DFT results

RbAuS (C2/c, no. 15) was studied in r²SCAN+rVV10, where its E_form equals -0.81 eV per atom. LuPa2Sc2Pt5 (Cmcm, no. 63) was studied in DFT-r2SCAN, where its E_form equals -1.20 eV per atom.